{"formula": "Hf₃C₂N (001) surface", "sg": "Immm, No. 71", "case": "19.4 Å film", "xc": "GGA-PBE", "remark": "doubtful: it includes the strain energy of another functional's geometry", "specific surface energy [J/m2]": 3.97}
{"formula": "antifluorite Rb2Se", "sg": "Fm-3m", "case": "(111) surface, 9.2 Å film", "xc": "MACE-MPA-0 (machine-learned potential)", "specific surface energy [J/m2]": 0.13}
{"formula": "AlTaO₄ (100) surface", "sg": "C2/m, No. 12", "case": "17.4 Å film", "xc": "SevenNet-0 (machine-learned potential)", "specific surface energy [J/m2]": 1.36}
{"formula": "LiInO2", "sg": "I41/amd", "case": "(100) surface, 6.5 Å film", "xc": "GGA-PBEsol", "specific surface energy [J/m2]": 0.79}
{"formula": "HfPtSi2", "sg": "Pmn21", "case": "(010) surface, 17.1 Å film", "xc": "PET-OMat-S (machine-learned potential)", "specific surface energy [J/m2]": 1.61}
{"formula": "ZnGeN₂ (112̄0) surface", "sg": "R3m, No. 160", "case": "8.1 Å film", "xc": "BLYP", "remark": "doubtful: it includes the strain energy of another functional's geometry", "specific surface energy [J/m2]": 1.04}
{"formula": "FePd (112̄0) surface", "sg": "R3̄m, No. 166", "case": "5.4 Å film", "xc": "PET-OMat-S (machine-learned potential)", "specific surface energy [J/m2]": 1.73}
{"formula": "AlAsN₂O (010) surface", "sg": "Cc, No. 9", "case": "5.8 Å film", "xc": "GGA-PBEsol", "specific surface energy [J/m2]": 1.55}
{"formula": "alpha-PbF₂ (010) surface", "sg": "Pnma, No. 62", "case": "7.7 Å film", "xc": "LAK", "remark": "doubtful: it includes the strain energy of another functional's geometry", "specific surface energy [J/m2]": 0.41}
{"formula": "InAl₂P₂As (100) surface", "sg": "Imm2, No. 44", "case": "4.0 Å film", "xc": "GGA-PBEsol", "specific surface energy [J/m2]": 0.67}
{"formula": "wurtzite GaAs (112̄0) surface", "case": "10.0 Å film", "observed": "GaAs (F-43m): surface energy = 0.87 J/m² ((110) face, fracture energy, fracture experiments)", "xc": "Tersoff (force field)", "specific surface energy [J/m2]": 0.92}
{"formula": "PtNiSi2", "sg": "Pmc21", "case": "(010) surface, 11.7 Å film", "xc": "PET-OMAD-S (machine-learned potential)", "specific surface energy [J/m2]": 2.21}
{"formula": "orthorhombic TiNiSi (010) surface", "sg": "Pnma, No. 62", "case": "3.6 Å film", "xc": "r²SCAN", "remark": "doubtful: it includes the strain energy of another functional's geometry", "specific surface energy [J/m2]": 2.42}
{"formula": "ZnSnO₃ (001) surface", "sg": "C2/m, No. 12", "case": "7.6 Å film", "xc": "SevenNet-l3i5 (machine-learned potential)", "specific surface energy [J/m2]": 0.78}
{"formula": "Cd3SeTe2", "sg": "Imm2", "case": "(010) surface, 20.2 Å film", "xc": "GGA-PBEsol", "specific surface energy [J/m2]": 0.27}
{"formula": "anti-CdCl2-type Cs2O", "sg": "R-3m", "case": "(11-20) surface, 14.4 Å film", "xc": "r²SCAN", "specific surface energy [J/m2]": 0.23}
{"formula": "ordered LiCl₀.₅Br₀.₅ (110) surface", "sg": "P4/mmm, No. 123", "case": "21.4 Å film", "xc": "GGA-PBEsol", "remark": "doubtful: it includes the strain energy of another functional's geometry", "specific surface energy [J/m2]": 0.21}
{"formula": "Fe2CoNi", "sg": "P4/mmm", "case": "(110) surface, 8.1 Å film", "xc": "MEAM (force field)", "specific surface energy [J/m2]": 2.02}
{"formula": "AgCuS₂ (010) surface", "sg": "P2₁/c, No. 14", "case": "4.7 Å film", "xc": "PET-OMat-S (machine-learned potential)", "specific surface energy [J/m2]": 0.33}
{"formula": "SnMgO₂ (010) surface", "sg": "P2₁/m, No. 11", "case": "7.0 Å film", "xc": "PBE+D3(BJ)", "remark": "doubtful: it includes the strain energy of another functional's geometry", "specific surface energy [J/m2]": 0.97}
{"formula": "L11 NiCu (101̄0) surface", "case": "4.3 Å film", "xc": "PW91", "remark": "doubtful: it includes the strain energy of another functional's geometry", "specific surface energy [J/m2]": 2.26}
{"formula": "ordered Ta₀.₂₅Nb₀.₇₅S₂ (100) surface", "sg": "Cmmm, No. 65", "case": "8.5 Å film", "xc": "WC", "remark": "doubtful: it includes the strain energy of another functional's geometry", "specific surface energy [J/m2]": 0.46}
{"formula": "HfSiC₂ (112̄0) surface", "sg": "R3m, No. 160", "case": "8.3 Å film", "xc": "GGA-PBEsol", "remark": "doubtful: it includes the strain energy of another functional's geometry", "specific surface energy [J/m2]": 1.69}
{"formula": "Na₄MgTe₂Cl₂ (100) surface", "sg": "I4/mmm, No. 139", "case": "11.8 Å film", "xc": "GGA-PBE", "specific surface energy [J/m2]": 0.12}
{"formula": "B20 CoSi (001) surface", "case": "8.9 Å film", "xc": "SCAN", "remark": "doubtful: it includes the strain energy of another functional's geometry", "specific surface energy [J/m2]": 2.23}
{"formula": "2H-Ag (101̄0) surface", "case": "7.4 Å film", "observed": "Ag (Fm-3m): mean surface energy = 1.14 J/m² (crystal-vapour)", "xc": "revPBE", "remark": "doubtful: it includes the strain energy of another functional's geometry", "specific surface energy [J/m2]": 0.62}
{"formula": "V₄GaS₈ (001) surface", "sg": "F4̄3m, No. 216", "case": "14.4 Å film", "xc": "SevenNet-l3i5 (machine-learned potential)", "specific surface energy [J/m2]": 0.28}
{"formula": "K2S", "sg": "Fm-3m", "case": "(111) surface, 17.0 Å film", "xc": "MACE-MPA-0 (machine-learned potential)", "specific surface energy [J/m2]": 0.19}
{"formula": "Al₅PAs₃Sb (112̄0) surface", "sg": "R3m, No. 160", "case": "4.0 Å film", "xc": "PBE+D3(BJ)", "remark": "doubtful: it includes the strain energy of another functional's geometry", "specific surface energy [J/m2]": 0.74}
{"formula": "cinnabar-type HgSe (101̄0) surface", "sg": "P3₁21, No. 152", "case": "9.8 Å film", "xc": "r²SCAN", "specific surface energy [J/m2]": 0.33}
{"formula": "D019 Fe3Ga", "sg": "P63/mmc", "case": "(0001) surface, 4.1 Å film", "xc": "GGA-PBEsol", "specific surface energy [J/m2]": 2.13}
{"formula": "InGaPSb (112̄0) surface", "sg": "P3m1, No. 156", "case": "6.4 Å film", "xc": "GGA-PBE", "specific surface energy [J/m2]": 0.26}